Calculated properties

Compound & Symmetry & Functional & Energy of mixing from Bi2Se3 and Bi2S3 in the R-3m structure [meV/atom] \\
\hline
monoclinic ordered Bi$_2$Se$_{2.5}$S$_{0.5}$ & No. 6 & r²SCAN+D4 & 5.459 \\